Calculated properties

## bare W(110), reaction Hf(OtBu)4 → C16H35HfO4* + H* (by C-H scission; Hf(OtBu)4 = tetrakis(tert-butoxo)hafnium) at a full inhibitor layer of butanethiol (bound by BuSH → C4H9* + S* + ½ H2; 2.7 per nm²), 1.48 nm² cell
r²SCAN+rVV10 results
remark: not checked against measurements; the inhibitors move aside, over an unknown barrier
reaction energy (from the separated reactants to the adsorbed products): -0.10 eV

## surface decomposition of SiBr2I* to SiBrI* + Br* on the Si termination of TiSi2(111) in the C54 phase
rev-vdW-DF2 results
remark: not checked against measurements
reaction energy (each species adsorbed separately): -0.05 eV

## CHCHCHCHC(a) → CCHCHCHC(a) + H(a) on the Ru(10-11) facet
r²SCAN+rVV10//rev-vdW-DF2 results
remark: not checked against measurements
reaction energy (each species adsorbed separately): -0.36 eV

## elementary step Al(N(CH3)2)F2* → F* + Al(N(CH3)2)F* on the Al termination of RuAl(100)
rev-vdW-DF2 results
remark: this method puts whole depositions too far uphill
reaction energy (each species adsorbed separately): 0.69 eV

## SiH3I_ads → SiH2I_ads + H_ads on silicon-terminated Mo3Si(110)
RPBE//rev-vdW-DF2 results
remark: not checked against measurements
reaction energy (each species adsorbed separately): 0.42 eV

## the reaction CHCHCHC* + O* → CCHCHC* + OH* on Rh(111)
rev-vdW-DF2 results
remark: not checked against measurements
reaction energy (each species adsorbed separately): 0.04 eV

## non-crystalline SiO2 with 4.1 surface OH groups per square nanometer, reaction [C2H3O2]* + WF6 → F* + [C2H3O2]WF5 at a full inhibitor layer of acetic acid (bound by AcOH + OH* → C2H3O2* + H2O; 3.4 per nm²), less one molecule per cell,, lateral cell area: 1.45 nm²
r²SCAN+rVV10 results
remark: not checked against measurements; one patch of a glass that a learned potential made; the slab has a lower form
reaction energy (from the separated reactants to the adsorbed products): -1.03 eV
reaction energy (from the separated reactants to the separated products): -0.07 eV

## the reaction HF* → F* + H* on Mo(110) precovered with 11.6 C per nm², 1.12 nm² cell
optB88-vdW//rev-vdW-DF2 results
remark: not checked against measurements; the surface itself rearranges; the layer rearranges into a lower form than its reference; an adsorbed state may be short-lived; the layer has a lower arrangement that the search missed; the search may have missed a lower arrangement of the layer; may include a further rebuilding of the surface
reaction energy (each species adsorbed separately): -1.79 eV